Compound, Case, Method, Remark, ⁶⁷Zn quadrupole coupling C_Q (eQV_zz/h) [MHz], Electric-field-gradient (EFG) asymmetry η
amorphous InGaZnO4 (cooled at 270 K/ps), "Zn atom (bonded to 4 O; 3.84 Å from the defect) at an O vacancy (charge 0; the missing O was bonded to 2 In, 1 Ga and 1 Zn; nearest metals Ga at 1.6 Å, In at 1.9 Å, Zn at 2.0 Å, In at 2.3 Å and In at 3.6 Å)", r²SCAN, such values missed their lab check; a learned potential made the glass, 24.3, 0.46